Computed values

α-cristobalite SiO$_{2}$(101) slab bearing 4.9 single silanols (≡Si-OH) per square nanometer of surface, band of the Si-O stretch of OH bonded to Si (mixed with the motion of the slab's own bonds; 4 modes per cell) at the reacting site after the step B-O-H* + HfCl4 → B-O-HfCl3* + HCl (earlier: BCl3 binds at O-H and loses Cl as HCl, then H2O replaces the grafted group's Cl with OH, releasing HCl (twice)), computational cell 1.6 nm² in area
functional: DFT (PBEsol)
remark: such values missed their lab check in r2SCAN+rVV10; the product may have lower forms
harmonic freq. (intensity-weighted avg.): 947 1/cm